First-principles data

Po2Se3 [C2/m]; r2SCAN+rVV10; product of resistivity and electron mean free path along the least favourable axis: 216 ×10⁻¹⁶ Ω m²
Tl2CdI2Cl2 [I4/mmm]; r2SCAN+rVV10; avg. Bader vol. (Tl): 32.0 Å3; avg. Bader vol. (Cd): 15.8 Å3; avg. Bader vol. (I): 48.9 Å3; avg. Bader vol. (Cl): 26.8 Å3